Computed values

Formula	Space group	Functional	Remark	Result
Ru3FeY2	No. 166	r2SCAN	-	nearest neighbours (Fe–Ru) 2.61 Å; nearest neighbours (Y–Ru) 3.04 Å
Gd6TeO12	No. 148	r2SCAN	-	formation energy -3.29 eV per atom
Pt2Sc7Se2	No. 44	r2SCAN	-	mean Bader basin volume (Sc) 13.3 Å³; mean Bader basin volume (Pt) 37.3 Å³; mean Bader basin volume (Se) 29.8 Å³
Zn6RhMn	No. 187	r2SCAN	-	nearest neighbours (Mn–Zn) 2.66 Å; nearest neighbours (Rh–Zn) 2.67 Å; nearest neighbours (Zn–Zn) 2.67 Å
Sc6Co2Si	Immm	r2SCAN	metallic, and in good metals electrons carry most of the heat	bulk over shear modulus 1.93; longitudinal sound speed 6.00 km/s; transverse sound speed 3.32 km/s; mean sound speed 3.70 km/s; Debye temperature 413 K; minimum lattice thermal conductivity 0.99 W/(m K)
PtMnLi2O6	No. 5	r2SCAN	-	plasma frequency 0.67 eV; rms Fermi velocity 0.95 ×10⁵ m/s; resistivity times mean free path 108 ×10⁻¹⁶ Ω m²; lowest plasma frequency 0.52 eV; highest plasma frequency 0.85 eV; resistivity times mean free path along best axis 68.3 ×10⁻¹⁶ Ω m²
RhY2Sb	No. 11	r2SCAN	-	absorption of a small sphere in water (400 to 700 nm) 16 μm²/μm³; absorption of a small sphere in water (700 to 1350 nm) 5.0 μm²/μm³
Sn3Au4MgCa2	No. 115	r2SCAN	-	interband ε2 (3 eV) 11; interband ε2 (5 eV) 5.7
ZrYGe	No. 129	r2SCAN	-	colour CIELAB (L*) 75; colour CIELAB (a*) -3; colour CIELAB (b*) -1; colour CIELAB (C*) 4
GaSnBr5	Cc	r2SCAN+rVV10	-	nearest neighbours (Ga–Br) 2.31 Å; nearest neighbours (Sn–Br) 2.56 Å
Ti6PtSn	Pm-3	r2SCAN	-	mean Bader basin volume (Ti) 13.0 Å³; mean Bader basin volume (Pt) 28.8 Å³; mean Bader basin volume (Sn) 27.2 Å³
Sr2Pt3Al9	Cmcm	r2SCAN	-	reflectance (450 nm) 54 %; reflectance (550 nm) 54 %; reflectance (633 nm) 52 %; reflectance (650 nm) 52 %
AlIn2NaCl6	No. 164	r2SCAN+rVV10	-	electron density of states mass 1.9 m_e; effective density of conduction states at 300 K 6.8e+19 per cm³; distance to the next conduction band 0.42 eV; hole mass 1.5 m_e; hole density of states mass 7.9 m_e; effective density of valence states at 300 K 5.6e+20 per cm³
C25H24AgN8O3P	No. 1	r2SCAN+rVV10	-	electron effective mass 13.00 electron masses
AuHfB	No. 63	r2SCAN	-	states at the Fermi level per eV per atom of its element (Hf 5d) 0.43; states at the Fermi level per eV per atom of its element (Au 5d) 0.058; states at the Fermi level per eV per atom of its element (B 2p) 0.067
ZnLaSi	No. 194	r2SCAN	-	bulk modulus 81 GPa